Q: What does DFT (r2SCAN) give for Re2ThLa2N6 [I4/mmm]?
A: The volume is 14.0 Å^3/atom.

Task: estimate the DFT (r2SCAN) result for Ca4Sb6O19 [I23].
Answer: shear modulus 49.1 GPa, Young modulus 128 GPa, lateral contraction ratio ν 0.31, theoretical density 5.02 g/cm3, bulk modulus under hydrostatic loading 111 GPa and universal elastic anisotropy index 1.7

Q: What does r2SCAN+rVV10 shifted to the HSE06 gap give for TiLi2Cs2Te4 [C222]?
A: The n_∞ is 2.30, the high-frequency dielectric constant ε_∞ is 5.31, the index of refraction n for 589 nm light is 2.62, the birefringence in the long-wavelength limit is 0.017, the birefringence Δn at 589 nm is 0.112 and the lowest photon energy with direct absorption coefficient α_dir ≥ 1 μm⁻¹ is 2.29 eV.

Q: What does DFT (r2SCAN) give for Cu13MoSi3S16 [P-43n]?
A: The ΔH_f is -0.53 eV/atom.

Q: What does r2SCAN+U give for MoInMgF6 [P-31c]?
A: The Pugh ratio (K/G) is 3.02, the longitudinal wave velocity is 3.80 km/s, the transverse acoustic velocity is 1.82 km/s, the average sound velocity is 2.05 km/s, the Debye temperature (Θ_D) is 237 K and the κ_min is 0.63 W/m·K.

Task: estimate the DFT (r2SCAN) result for VW7 [P4/mmm].
Answer: absorption cross section per unit volume of a small sphere in water from 400 to 700 nm 11 μm²/μm³ and absorption cross section per unit volume of a small sphere in water from 700 to 1350 nm 4.4 μm²/μm³

Task: estimate the r2SCAN+rVV10 shifted to the HSE06 gap result for NpPb2KBr8 [P2/m].
Answer: n (λ = 589 nm, E at 25° to c) 1.96, RI at 589 nm (along b) 2.00 and n (λ = 589 nm, E at 26° to a) 2.02

Task: estimate the DFT (r2SCAN) result for AlPd4Mn [Cmmm].
Answer: absolute value of the nuclear quadrupole coupling constant of aluminum 0.496 MHz and highest-frequency Al NQR line 0.144 MHz

Q: What does r2SCAN+U give for MnZn2SbO6 [P21/m] (remark: Some of its fitted couplings may be false, so none of these values can be relied on)?
A: The avg. spin mag. moment per Mn (own + induced) is 4 Bohr magnetons.

Q: What does r2SCAN+U+rVV10 give for RhCrCl6 [C2]?
A: The avg. spin mag. moment per Cr (own + induced) is 3 Bohr magnetons.

Task: estimate the DFT (r2SCAN) result for Sn2Nb3HfC2 [P3m1].
Answer: volume 16.2 Å^3/atom

Q: What does DFT (r2SCAN) give for CuIrCa2 [Amm2]?
A: The ΔH_f is -0.25 eV/atom.